First-principles data

With DFT (r2SCAN), we obtain for PtPbBi in P-62m, #189 a density of 13.78 g/cm³, an energy above competing phases of 105 meV/atom, a cohesive energy of 3.74 eV/atom and a states at Fermi level of 0.45 per eV per atom.